Simulation summary

gaseous PS⁺, singlet, cation of: phosphorus monosulfide by ωB97X-D3(BJ) => P-S internuclear distance 1.804 angstrom